Simulation summary

Formula	Space group	Functional	Remark	Result	expt.
ZrV2Ru3	P4/mmm	r²SCAN	metallic, and in good metals electrons carry most of the heat	κ_e (Wiedemann–Franz, 300 K) 17 W m⁻¹ K⁻¹; K/G 2.77; longitudinal wave speed c_L 5.97 km/s; transverse sound velocity 2.94 km/s; mean sound velocity v_m 3.31 km/s; θ_D 401 K; κ_ph,min 1.1 W m⁻¹ K⁻¹	-
Y4AsTe3	Cmmm	r2SCAN+rVV10	metallic, and in good metals electrons carry most of the heat	electronic part of the thermal conductivity (WF law, r2SCAN, 300 K) 17 W m⁻¹ K⁻¹; K/G 1.80; longitudinal wave speed c_L 4.45 km/s; transverse sound velocity 2.51 km/s; mean sound velocity v_m 2.80 km/s; θ_D 274 K; κ_ph,min 0.57 W m⁻¹ K⁻¹	-
IrO2	P42/mnm	r²SCAN	metallic, and in good metals electrons carry most of the heat	κ_e (Wiedemann–Franz, 300 K) 85 W m⁻¹ K⁻¹; K/G 2.76; longitudinal wave speed c_L 6.16 km/s; transverse sound velocity 3.05 km/s; mean sound velocity v_m 3.42 km/s; θ_D 463 K; κ_ph,min 1.4 W m⁻¹ K⁻¹	-
B2 ScRh	Pm-3m	r²SCAN	metallic, and in good metals electrons carry most of the heat	κ_e (Wiedemann–Franz, 300 K) 200 W m⁻¹ K⁻¹; K/G 2.33; longitudinal wave speed c_L 5.66 km/s; transverse sound velocity 2.96 km/s; mean sound velocity v_m 3.31 km/s; θ_D 387 K; κ_ph,min 0.99 W m⁻¹ K⁻¹	Debye temperature = 409 K (CsCl type, calorimetric, extrapolated to 0 K)
MgPd2Cu	Fm-3m	r²SCAN	metallic, and in good metals electrons carry most of the heat	κ_e (Wiedemann–Franz, 300 K) 220 W m⁻¹ K⁻¹; K/G 2.55; longitudinal wave speed c_L 4.87 km/s; transverse sound velocity 2.47 km/s; mean sound velocity v_m 2.77 km/s; θ_D 341 K; κ_ph,min 0.93 W m⁻¹ K⁻¹	-
Ni2PdAl3	P4/mmm	r²SCAN	metallic, and in good metals electrons carry most of the heat	electronic thermal conductivity at 300 K from the Wiedemann–Franz law (PBEsol) 97 W m⁻¹ K⁻¹; K/G 2.36; longitudinal wave speed c_L 6.39 km/s; transverse sound velocity 3.33 km/s; mean sound velocity v_m 3.72 km/s; θ_D 477 K; κ_ph,min 1.3 W m⁻¹ K⁻¹	-
Hf2GaC	R-3m	r²SCAN	metallic, and in good metals electrons carry most of the heat	κ_e (Wiedemann–Franz, 300 K) 41 W m⁻¹ K⁻¹; K/G 1.46; longitudinal wave speed c_L 4.99 km/s; transverse sound velocity 2.99 km/s; mean sound velocity v_m 3.30 km/s; θ_D 389 K; κ_ph,min 0.96 W m⁻¹ K⁻¹	-
Zr2N	P42/mnm	r²SCAN	metallic, and in good metals electrons carry most of the heat	κ_e (Wiedemann–Franz, 300 K) 27 W m⁻¹ K⁻¹; K/G 2.57; longitudinal wave speed c_L 6.44 km/s; transverse sound velocity 3.26 km/s; mean sound velocity v_m 3.65 km/s; θ_D 430 K; κ_ph,min 1.1 W m⁻¹ K⁻¹	-
SrMg2Pt	Cmcm	r²SCAN	metallic, and in good metals electrons carry most of the heat	κ_e (Wiedemann–Franz, 300 K) 38 W m⁻¹ K⁻¹; K/G 1.95; longitudinal wave speed c_L 3.65 km/s; transverse sound velocity 2.01 km/s; mean sound velocity v_m 2.24 km/s; θ_D 229 K; κ_ph,min 0.50 W m⁻¹ K⁻¹	-
Ca3YAl8	P3m1	r²SCAN	metallic, and in good metals electrons carry most of the heat	κ_e (Wiedemann–Franz, 300 K) 32 W m⁻¹ K⁻¹; K/G 1.33; longitudinal wave speed c_L 6.84 km/s; transverse sound velocity 4.19 km/s; mean sound velocity v_m 4.63 km/s; θ_D 500 K; κ_ph,min 1.1 W m⁻¹ K⁻¹	-
Ba2CuN2	I4/mmm	r²SCAN	metallic, and in good metals electrons carry most of the heat	κ_e (Wiedemann–Franz, 300 K) 18 W m⁻¹ K⁻¹; K/G 2.44; longitudinal wave speed c_L 4.17 km/s; transverse sound velocity 2.15 km/s; mean sound velocity v_m 2.40 km/s; θ_D 257 K; κ_ph,min 0.61 W m⁻¹ K⁻¹	-
YPd5Al2	I4/mmm	r²SCAN	metallic, and in good metals electrons carry most of the heat	κ_e (Wiedemann–Franz, 300 K) 79 W m⁻¹ K⁻¹; K/G 2.32; longitudinal wave speed c_L 5.11 km/s; transverse sound velocity 2.67 km/s; mean sound velocity v_m 2.99 km/s; θ_D 356 K; κ_ph,min 0.93 W m⁻¹ K⁻¹	-